Ga2 Nb1 V2 in P4/mbm, no. 127
functional: r2SCAN
DOS within ~0.2 eV of EF: 0.480 states/eV per atom
Hill shear modulus: 78.95 GPa
E_VRH: 205.4 GPa
C11: 246.3 GPa
C12: 182.0 GPa
C13: 109.9 GPa